When Ge2CO6 (C2) (+1.5% [010]/[100] shear strain) is calculated with DFT-PBEsol, the electron band mass is 0.52 m0.